First-principles data

When DyCuW2O8 in P-1 is calculated with r²SCAN, the principal EFG component Vzz at the Cu site is -8.65 ×10²¹ V/m², the η of the EFG at Cu is 0.39, the Cu NQCC (absolute value) is 46.0 MHz, the highest ν_NQR(Cu) is 23.6 MHz, the principal EFG component Vzz at the W site is 20.4 ×10²¹ V/m² and the η of the EFG at W is 0.77.
When Pd2TiTe6 in C2/m is calculated with r²SCAN+rVV10, the real part of the relative permittivity at 633 nm is 2.3 and the ε″(633 nm) is 21.
We ran r²SCAN+U on HfVSi2O7 in C2 and found that its CBM effective mass is 0.92 m_e.
When Ti4BiN in Cmcm is calculated with r²SCAN, the N NQCC (absolute value) is 0.806 MHz and the highest ν_NQR(N) is 0.615 MHz.